When Cd4Be3SeTe6 (space group R3m) is calculated with GGA-PBE, the density is 5.334 g/cm³, the mean distance to the nearest neighbour is 2.585 Å, the lattice constant a is 4.332 Å, the lattice constant c is 75.92 Å and the mean distance from the Be site to its 4 nearest neighbours is 2.561 Å. We ran LDA on MnZnO3 (space group R32) and found that its magnetic moment is 0.0 μB/atom.